DFT results

Crystal  Case  Functional  Remark  log10 of the O/W-to-SiO₂ uptake rate ratio at 250 °C  log10 of the O/W-to-SiO₂ uptake rate ratio at 400 °C  log10 of the O/W-to-SiO₂ uptake rate ratio at 550 °C
W(110), with half a layer of O in threefold hollows (2×1) versus amorphous SiO2 with 4.1 OH per nm²  initial uptake of MoOCl4 with no inhibitor, precursor at 10 Pa  transition-state theory on rev-vdW-DF2//r²SCAN+rVV10 (no better than guessing on published processes)  this method missed its lab check on sticking probabilities; first steps on ideal surfaces, not a film's selectivity; one patch of a glass that a learned potential made; the slab has a lower form; this approach missed its lab check on selectivity; uptake on O-covered W may be too high  2.3  2.9  3.2